{"formula": "CaPd", "sg": "Cmcm, #63", "xc": "r2SCAN, from the optical spectrum", "Drude plasma frequency [eV]": 3.08}
{"formula": "LaGa₂Al₂", "sg": "I4/mmm, #139", "case": "wavelength: 633, thickness: 10", "xc": "r2SCAN, for the best-conducting or the mean polarisation", "lowest plasmon energy for the most conductive or the average polarisation [eV]": 13.70}
{"formula": "PbSb₂S₄", "sg": "R3̄m, #166", "xc": "r2SCAN+rVV10", "formation enthalpy [eV per atom]": -0.4}
{"formula": "ScRhAl₅", "sg": "P4/mmm, #123", "xc": "DFT-r2SCAN", "calculated density [g/cm³]": 3.98, "cohesive energy [eV per atom]": 4.59, "density of states at the Fermi energy [per eV per atom]": 0.297}
{"formula": "PbBrCl₃", "sg": "P2₁/m, #11", "xc": "DD-RSH-CAM with spin-orbit coupling", "calculated band gap Eg [eV]": 3.9}
{"formula": "Mg₂PdAg", "sg": "Fm3̄m, #225", "xc": "DFT-r2SCAN", "average volume per atom [Å³ per atom]": 17}
{"formula": "La2CuGe2", "sg": "C2/m", "xc": "DFT-r2SCAN", "calculated density [g/cm³]": 6.79, "cohesive energy [eV per atom]": 4.68}
{"formula": "Cs3TlF4", "sg": "Pm-3m", "xc": "DFT-HSE06", "calculated band gap Eg [eV]": 5.3}
{"formula": "Lu₂PbC", "sg": "P6₃/mmc, #194", "xc": "DFT-r2SCAN", "formation enthalpy [eV per atom]": -0.7}
{"formula": "Mg₃Nb₆O₁₁", "sg": "P3̄m1, #164", "xc": "DFT-r2SCAN", "average lattice thermal conductivity κL at 300 K without isotope scattering (Boltzmann transport equation, r2SCAN) [W/m-K]": 18.36, "r2SCAN BTE 4ph share of heat-carrying phonon scattering at T = 300 K [%]": 2}
{"formula": "AgTe₃", "sg": "Im3̄m, #229", "xc": "DFT-r2SCAN", "formation enthalpy [eV per atom]": 0.0}
{"formula": "LuAl₃O₆", "sg": "R3, #146", "xc": "DFT-r2SCAN", "magnetic moment [μ_B/atom]": 0.0}
{"formula": "ThNiRhH", "sg": "P6̄m2, #187", "xc": "DFT-r2SCAN", "remark": "the magnetic order is undecided", "maximum local moment m_max [μ_B]": 0.54, "magnetic polarization J [T]": 0.00, "modulus of the electron spin polarization P(EF) [%]": 0.0, "energy change from FM to the most stable non-FM ordering [meV per magnetic atom]": -1}
{"formula": "thallium triiodide (TlI₃)", "sg": "Pnma, #62", "xc": "r2SCAN+rVV10, averaged at 300 K", "avg. mh* [m0]": 1.19}
{"formula": "indium sulfide bromide (InSBr)", "sg": "Pmmn, #59", "xc": "DFT-r2SCAN", "electron density-of-states effective mass [m0]": 0.89, "lightest principal electron mass [m0]": 0.36, "heaviest principal electron mass [m0]": 0.89, "splitting between the lowest and next conduction bands at the conduction band minimum [eV]": 0.02, "hole DOS mass [m0]": 2.24, "hole effective mass in the lightest direction [m0]": 0.42}
{"formula": "Mg₂ScSbO₆", "sg": "R3, #146", "xc": "DFT-r2SCAN", "pressure derivative of the average refractive index (dn/dP) [10⁻³ per GPa]": -0.67, "maximum stress-optic coefficient [per TPa]": 4.68, "maximum acousto-optic figure of merit M2 for longitudinal waves [10⁻¹⁵ s³/kg]": 0.63, "largest Brillouin scattering figure of merit n⁷p²/ρv [10⁻⁹ m² s/kg]": 10.4}